Calculated properties

crystal & space group & case & functional & remark & result \\
\hline
a free-standing (111) film of 5 cation layers cut from polar orthorhombic (Pca21) HfO2 & - & polar axis c, with 2 H2O taken up on each face per 45 Å² cell & r2SCAN+rVV10 & this method missed its lab check; includes the effect of the field from its faces' net charge & energy change from the bare film (per H2O taken up, negative if favorable) -1.578 eV \\
TaRuB & Pmma & r2SCAN-relaxed structure, b < c < a & LAK & - & mean Fermi velocity 3.77 ×10⁵ m/s \\
reaction SiN(C(CH3)(NCH3))(CH3)* → Me-amd* + Si* on Si-terminated MnP-type RhSi(011) (axes b < a < c) & - & Me-amd: N,N'-dimethylacetamidinate & harmonic transition-state theory on rev-vdW-DF2 & this method missed its lab check on barriers & log10 of the forward rate constant in s⁻¹ (200 °C) 3.8; log10 of the forward rate constant in s⁻¹ (300 °C) 5.3; log10 of the forward rate constant in s⁻¹ (400 °C) 6.4; log10 of the backward rate constant in s⁻¹ (300 °C, per site at unit coverages) 6.5 \\
uncharged aqueous species [NbO(NO3)(OH)2(H2O)2] & - & distorted octahedral, singlet, ligand bound by 1 O; ligand, in any protonation state: nitrate & ωB97M-V/SMD//B3LYP-D4 with no outer waters & - & HOMO energy -10.614 eV; LUMO energy (may be a diffuse state) 0.508 eV; continuum solvation energy -147.4 kJ/mol; dipole moment 8.32 D \\
amorphous Al2O3 with 7.2 OH per nm² & - & reaction O-H* + Ru(tmm)(CO)3 → O-Ru(CO)3(tmm·H)* (Ru(tmm)(CO)3 = tricarbonyl(trimethylenemethane)ruthenium) at a full inhibitor layer of bis(dimethylamino)dimethylsilane (bound by SiMe2(NMe2)2 + H* → SiC4H12N* + C2H7N; 1.8 per nm²), less one molecule per cell,, 1.11 nm² cell & optB88-vdW//r2SCAN+rVV10 & not checked against measurements; one patch of a glass that a learned potential made; the slab has a lower form & reaction energy (from the separated reactants to the adsorbed products) -0.28 eV \\
ruthenium metal & P63/mmc & atomic chlorine adsorbed on the (0001) surface, hcp-hollow Cl midway across the terrace with 3 bonds to terrace Ru, line density 1 Cl per 8.1 Å of step, close-packed B step (triangular riser), non-reconstructed (01-19) vicinal face, A-B step alternation, 10.5 Å mean terrace width & GGA-PBEsol & converged only to about 0.04 eV & change in the work function from the clean surface's -0.08 eV \\
gaseous WCp & - & name: (cyclopentadienyl)tungsten & PBE0-D3(BJ)//ωB97X-D3(BJ) & not checked against measurements; a ground state's spin is unsure; a structure keeps a stray imaginary mode; the ion may have a lower form & adiabatic ionization energy 6.23 eV \\
N on O's site in amorphous In-Ga-Zn oxide (In:Ga:Zn = 2:2:1) & - & at an O site originally bonded to In at 2.10 Å, In at 2.11 Å, In at 2.16 Å, In at 2.65 Å & HISS & a learned potential made the glass; not checked against measurements, and a related check on crystals missed; a single hole may be bound too weakly; one site in one model & effective correlation energy U -0.07 eV \\
α-cristobalite SiO2(101) slab terminated with F at an areal density of 4.9 nm⁻² & - & etch step (*O)3SiF + ClF3(g) → (*O)2SiF2 + *OClF2 (ClF3 breaking the Si-O back bond), in-plane cell area of 1.63 nm² & r2SCAN+rVV10 & - & Si-F distance at the transition state (a bond that the reaction forms) 1.74 Å; O-Cl distance at the transition state (a bond that the reaction forms) 2.17 Å; F-Cl distance at the transition state (a bond that the reaction breaks) 2.08 Å; Si-O distance at the transition state (a bond that the reaction breaks) 1.80 Å \\
amorphous 1:1:2 indium-gallium-zinc oxide & - & O atom (neighbours Ga at 1.91 Å (which has 3 O), Zn at 2.11 Å (4 O), In at 2.12 Å (5 O), In at 2.31 Å (6 O); 2.36 Å from the defect) at an O vacancy (charge 0; the missing O was bonded to 1 In, 1 Ga and 1 Zn; nearest metals Ga at 1.4 Å, In at 1.8 Å, Zn at 2.4 Å, Zn at 3.2 Å and Zn at 3.3 Å) & LAK on r2SCAN geometries & such values missed their lab check; a learned potential made the glass; the sign means little, as η is near 1 & quadrupole coupling C_Q of ¹⁷O 3.13 MHz; field-gradient asymmetry η 0.94 \\
second intermediate in the aqueous cleavage of the In-O bond of [In(OH)3-OSi(OH)3]⁻ (a cluster model of a silicate of In) by HF & - & 3 further explicit waters, etchant at 1 mol/L, a path on which the metal first binds the new group; at this point: with the bond whole and a new group other than water on the metal & ωB97M-V/SMD//B3LYP-D4 & - & In-O Wiberg bond order (bond to the leaving group) 0.21; intrinsic atomic orbital charge on the central In 1.60 e; intrinsic atomic orbital charge on the leaving O -0.89 e; In-F Wiberg bond order (new bond) 0.42 \\
gas-phase fragmentation [CHFI2]⁺ (rearranged structure) → I⁺ + CHFI & - & - & ωB97M-V//ωB97X-D3(BJ) & not checked against measurements & dissociation energy at 0 K 3.06 eV \\
wurtzite Al0.67Sc0.33N with Mg on 18.8% of the cation sites and compensating vacancies on 6.25% of the N sites & - & stress-free, one quasi-random Al23Sc16Mg9N45 cell, single domain & r2SCAN+rVV10 & this method missed its lab check & piezoelectric constant d33 58.7 pm/V; piezoelectric constant d31 -18.0 pm/V; piezoelectric constant d15 -1.9 pm/V; piezoelectric constant d33,f of a clamped film (along c) 25.70 pm/V \\
aqueous-phase complex formation equilibrium [Al(H2O)6]³⁺ + NCS⁻ ⇄ [Al(NCS)(H2O)5]²⁺ + H2O & - & ligand, in any protonation state: thiocyanate & ωB97M-V/SMD//B3LYP-D4 with 12 explicit outer waters plus a DLPNO-CCSD(T) correction found without them & the same calculation in ωB97M-V/SMD missed its lab check; the method's mean absolute error on like measurements is 2.3 log units & log10 of the binding constant at 25 °C -0.3 \\
wurtzite GaN with La on 25% of the cation sites & - & stress-free, one quasi-random Ga36La12N48 cell & GGA-PBEsol & not checked against measurements & lattice constant a 3.377 Å; lattice constant c 5.401 Å \\
hydroxylated monoclinic ZrO2(-111), with 4.5 bridging OH per nm² & - & reaction O-H* + (O)2Zr(NMe2)2* → (O)3Zr(NMe2)* + HNMe2 (later ligand exchange; following O-H* + Zr(NMe2)4 → O-Zr(NMe2)3* + HNMe2 and then O-H* + O-Zr(NMe2)3* → (O)2Zr(NMe2)2* + HNMe2; the grafted Zr is bonded to four O of the surface), 1.33 nm² cell & ωB97M-V//r2SCAN+rVV10 & r2SCAN+rVV10 missed its lab check on barriers; may be largely strain & activation barrier (from an intermediate) 0.88 eV; reverse barrier (from the adsorbed products) 0.68 eV; overall barrier (largest rise from any state to a later one, desorption included) 1.90 eV \\
aqueous-phase hydrolysis of the Ge-O linkage by water in the Ge(OGeH3)(OH)2-OGeH3 cluster representing GeO2 & - & neat H₂O, 3 added explicit H₂O, associative route other than the lowest-lying one located & PBE0-D3(BJ)/SMD//B3LYP-D4 & this method missed its lab check & Gibbs energy barrier at 25 °C (largest rise from the reactants or any minimum reached first) 62.7 kJ/mol \\
amorphous InGaZnO4 & - & O atom (bonded to 1 In, 1 Ga and 1 Zn; 3.58 Å from the defect) at interstitial H (charge -1; as a hydroxyl; nearest metals Ga at 2.3 Å, In at 2.8 Å, In at 2.9 Å, In at 3.2 Å and In at 3.3 Å) & HSE06 on r2SCAN geometries & such values missed their lab check; a learned potential made the glass; it may ionize in a larger cell; metals trap two of the electrons, and in HSE06 such forms are almost never as stable as charge +1 & quadrupole coupling C_Q of ¹⁷O 5.20 MHz \\
8-formula-unit CaTiO3 perovskite supercell with 7 Sn substituted for Ti & - & one special quasirandom structure relaxed to zero stress, space group P-1, pseudocubic a ≤ b ≤ c & DFT-LDA & not checked against measurements & lattice constant a 3.885 Å; lattice constant b 3.899 Å; lattice constant c 3.901 Å; volume per formula unit 59.05 Å³; mean bond angle at the anions that join octahedra 145.7 degrees; largest deviation of a cell angle from 90° 2.0 degrees \\
a free-standing (-111) film of 6 cation layers cut from monoclinic (P21/c) Hf0.5Zr0.5O2 & - & Hf and Zr in alternate planes, bare, doped with 1 La for Hf and 1 interstitial H per 44 Å² cell, dopants in the second cation layer & PBEsol on r2SCAN+rVV10 geometries & the same calculation in r2SCAN+rVV10 missed its lab check & segregation energy from the film's middle (negative if favorable) -0.016 eV per La \\
cubic yttria & Ia-3 & Li interstitial (Li_i), at the energy minimum of the migration path & HSE & not checked against measurements & relaxation volume (charge +1, Fermi level at the valence band top) 3.7 Å³; relaxation volume (charge +1, Fermi level at the conduction band bottom) 8.3 Å³ \\
third transition state in the aqueous cleavage of the Y-O bond of Y(OH)2(H2O)-OSi(OH)3 (a cluster model of a silicate of Y) by HF with H3O⁺ & - & 3 further explicit waters, etchant at 1 mol/L, its parts already together, a path on which the metal first binds the new group; at this point: Y-O breaks & ωB97M-V/SMD//B3LYP-D4 & - & Y-O Wiberg bond order (bond to the leaving group) 0.09; intrinsic atomic orbital charge on the central Y 1.51 e; intrinsic atomic orbital charge on the leaving O -0.89 e \\
indium gallium oxide (amorphous, 1 In per 1 Ga) & - & Ga atom (bonded to 5 O at 1.82 to 2.15 Å), non-defective cell, melt-quench realization 1 & HSE06 on r2SCAN geometries & such values missed their lab check; a learned potential made the glass & quadrupole coupling C_Q of ⁷¹Ga -20.3 MHz \\
gas-phase dissociation FeCpH(CO)2⁺ → FeH(CO)2 + Cp⁺ & - & - & ωB97M-V//ωB97X-D3(BJ) & not checked against measurements; the double hybrid and the other functionals disagree; a ground state's spin is unsure & dissociation energy at 0 K 4.88 eV \\